First-principles data

Task: estimate the a dielectric-dependent hybrid with spin–orbit coupling result for β-Al0.5In0.25Ga1.25O3/β-Al1.5In0.25Ga0.25O3 on β-Al0.5In0.25Ga1.25O3(001).
Answer: electron barrier from the first layer into the second 0.644 eV, calculated first layer's gap 5.105 eV and calculated second layer's gap 6.148 eV

Task: estimate the HSE06 with spin–orbit coupling result for the indium phosphide/In₀.₈₇₅Al₀.₁₂₅As₀.₂₅P₀.₇₅ heterojunction on a (001) InP substrate.
Answer: electron barrier from the first layer into the second 0.049 eV, hole barrier from the first layer into the second -0.079 eV, calculated first layer's gap 1.384 eV and calculated second layer's gap 1.354 eV

Task: estimate the a dielectric-dependent hybrid with spin–orbit coupling result for the β-Al₀.₂₅In₀.₂₅Ga₁.₅O₃/β-Al₀.₅Ga₁.₅O₃ heterojunction on a (010) β-Ga₂O₃ substrate.
Answer: electron barrier from the first layer into the second 0.469 eV, calculated first layer's gap 5.016 eV and calculated second layer's gap 5.440 eV

Q: What does HSE06 with spin–orbit coupling give for the Si₀.₇₁₈₇₅Ge₀.₂₈₁₂₅/Si₀.₄₆₈₇₅Ge₀.₅₃₁₂₅ heterojunction on a (001) Si substrate?
A: The electron barrier from the first layer into the second is 0.100 eV, the hole barrier from the first layer into the second is -0.257 eV, the calculated first layer's gap is 0.915 eV and the calculated second layer's gap is 0.758 eV.